Computed values

rev-vdW-DF2//r2SCAN+rVV10 predicts that the reaction AlHMe2 → AlC2H6* + H* (AlHMe2 = hydridodimethylaluminium) on amorphous SiO2 surface with an OH density of 4.1 nm⁻² (lateral cell area: 1.45 nm²) (remark: not checked against measurements; one patch of a glass that a learned potential made; the slab has a lower form) has a reaction energy (from the separated reactants to the adsorbed products) of -2.06 eV.
transition-state theory on optB88-vdW//r2SCAN+rVV10 predicts that the reaction [C4H9S]* + ZrCp(NMe2)3 → NMe2* + [C4H9S]Zr(C5H5)(NMe2)2 (ZrCp(NMe2)3 = (cyclopentadienyl)tris(dimethylamido)zirconium) at a full inhibitor layer of butanethiol (bound by BuSH → C4H9S* + ½ H2; 5.6 per nm²) on pristine (100) surface of TiN (1.78 nm² supercell, gas pressure 10 Pa) (remark: not checked against measurements; a structure isn't fully relaxed; from a constrained structure, not a true saddle; the final products' energy is unknown; the reference layer relaxed to a lower form; with estimated vibrations) has a log10 of the net rate per site in s⁻¹, ignoring competing reactions (150 °C) of -91.6, a log10 of the net rate per site in s⁻¹, ignoring competing reactions (250 °C) of -75.5 and a log10 of the net rate per site in s⁻¹, ignoring competing reactions (350 °C) of -64.5.
HSE06-D3(BJ)//r2SCAN+rVV10 predicts that the reaction Si-H* + MoCl5 → Si-MoCl4* + HCl on β-Si3N4(0001) surface terminated with 6.0 Si-H and 6.0 NH groups per nm² (lateral cell area: 1.50 nm²) (remark: not checked against measurements) has a reaction energy (from the separated reactants to the separated products) of -0.14 eV.
RPBE//r2SCAN+rVV10 gives H2 adsorbed on a full inhibitor layer of butyl(dimethylamino)dimethylsilane (bound by SiMe2(nBu)(NMe2) → SiC8H20N* + ½ H2; 2.0 per nm²) on bare W(110) surface (lateral cell area: 1.48 nm²) (remark: r2SCAN+rVV10 missed its lab check on layers' densities and losses) a molecular adsorption energy (negative if bound) of -0.26 eV.
optB88-vdW//r2SCAN+rVV10 predicts that a full inhibitor layer of CF3C2H4SH (bound by CF3C2H4SH + OH* → C3H4SF3* + H2O) on amorphous HfO2 surface with an OH density of 6.7 nm⁻² (1.19 nm² supercell, coverage of 3.3 molecules/nm²) (remark: r2SCAN+rVV10 missed its lab check on layers' densities and losses; one patch of a glass that a learned potential made) has a mean reaction energy per molecule of -0.23 eV.
transition-state theory on optB88-vdW//r2SCAN+rVV10 predicts that (1-ethyl-1,4-cyclohexadiene)(ethylbenzene)ruthenium adsorbed on a full inhibitor layer of 3-hexyne (bound by hexyne → C6H9* + ½ H2; 2.7 per nm²) on bare Cu(111) surface (lateral cell area: 1.48 nm²) (remark: not checked against measurements; with estimated vibrations) has a log10 of the rate constant of molecular desorption in s⁻¹ (150 °C) of 9.9, a log10 of the rate constant of molecular desorption in s⁻¹ (250 °C) of 11.7 and a log10 of the rate constant of molecular desorption in s⁻¹ (350 °C) of 12.9.
transition-state theory on rev-vdW-DF2//r2SCAN+rVV10 gives bis(ethylcyclopentadienyl)ruthenium adsorbed on a full inhibitor layer of (tert-butyl)(dimethylamino)dimethylsilane (bound by SiMe2(tBu)(NMe2) → SiC8H20N* + ½ H2; 1.9 per nm²), less one molecule per cell, on bare Ru(0001) surface (1.57 nm² supercell, gas pressure 10 Pa) (remark: not checked against measurements; the inhibitors move aside, over an unknown barrier; with estimated vibrations) a log10 of the equilibrium fractional coverage by the intact molecule, ignoring reactions (250 °C) of 0.0.
rev-vdW-DF2//r2SCAN+rVV10 gives the reaction Mo(NtBu)2(NMe2)2 → Mo(NtBu)(NMe2)2* + NtBu* (Mo(NtBu)2(NMe2)2 = bis(tert-butylimido)bis(dimethylamido)molybdenum) on bare Co(0001) surface (lateral cell area: 1.47 nm²) (remark: not checked against measurements) a reaction energy (from the separated reactants to the adsorbed products, with the surface annealed) of -3.33 eV.
transition-state theory on optB88-vdW//r2SCAN+rVV10 (no better than guessing on published processes) predicts that the initial uptake of tricarbonyl(2,3-dimethylbutadiene)ruthenium with no inhibitor on Ru(0001) (bare) versus a-HfO2 with 6.7 F nm⁻² (P_prec = 10 Pa) (remark: r2SCAN+rVV10 missed its lab check on sticking probabilities; first steps on ideal surfaces, not a film's selectivity; one patch of a glass that a learned potential made; the slab has a lower form; this approach missed its lab check on selectivity; uptake on Ru(0001) may be too high) has a log10 of the uptake rate on Ru(0001) over that on fluorinated HfO2 (150 °C) of 7.2, a log10 of the uptake rate on Ru(0001) over that on fluorinated HfO2 (250 °C) of 6.9 and a log10 of the uptake rate on Ru(0001) over that on fluorinated HfO2 (350 °C) of 6.7.
transition-state theory on optB88-vdW//r2SCAN+rVV10 predicts that the reaction O-[C3H9Si]* + HfCl4 → O-HfCl3* + [C3H9Si]Cl at a full inhibitor layer of (dimethylamino)trimethylsilane (bound by SiMe3(NMe2) + H* → SiC3H9* + C2H7N; 2.8 per nm²) on wurtzite CoO(0001) with 5.7 bridging OH per nm² (a model of cobalt's native oxide) (1.40 nm² cell, gas at 10 Pa) (remark: not checked against measurements; other bonds change too; this method nearly closes the oxide's gap; with estimated vibrations) has a log10 of the net rate per site in s⁻¹, ignoring competing reactions (150 °C) of -14.4, a log10 of the net rate per site in s⁻¹, ignoring competing reactions (250 °C) of -12.1 and a log10 of the net rate per site in s⁻¹, ignoring competing reactions (350 °C) of -10.6.
transition-state theory on optB88-vdW//r2SCAN+rVV10 predicts that MoO2Cl2 adsorbed on a full inhibitor layer of hexanethiol (bound by HexSH → C6H13S* + ½ H2; 5.9 per nm²) on bare Mo(110) surface (1.54 nm² supercell, gas pressure 10 Pa) (remark: not checked against measurements; it binds more strongly between the inhibitors; with estimated vibrations) has a log10 of the equilibrium fractional coverage by the intact molecule, ignoring reactions (400 °C) of -8.1.
transition-state theory on optB88-vdW//r2SCAN+rVV10 gives H2O adsorbed on a full inhibitor layer of trimethoxy(propyl)silane (bound by Si(nPr)(OMe)3 → SiC6H15O3* + ½ H2; 1.8 per nm²) on bare Pt(111) (1.67 nm² cell) (remark: r2SCAN+rVV10 missed its lab check on layers' densities and losses) a Arrhenius activation energy of molecular desorption (250 °C) of 0.42 eV, a log10 of the rate constant of molecular desorption in s⁻¹ (150 °C) of 10.7, a log10 of the rate constant of molecular desorption in s⁻¹ (250 °C) of 11.6, a log10 of the rate constant of molecular desorption in s⁻¹ (350 °C) of 12.3 and a log10 of the rate constant of molecular desorption in s⁻¹ (450 °C) of 12.7.
r2SCAN+rVV10 gives the reaction O-H* + MoO2Cl2 → O-MoO2Cl* + HCl at a full inhibitor layer of (dimethylamino)trimethylsilane (bound by SiMe3(NMe2) + H* → SiC3H9* + C2H7N; 2.3 per nm²) on hydroxylated rutile SnO2(110) surface, terminal OH density 4.7 nm⁻² and bridging OH density 4.7 nm⁻² (lateral cell area: 1.29 nm²) (remark: not checked against measurements; sensitive to the slab's thickness) a reaction energy (from the separated reactants to the separated products) of 1.01 eV.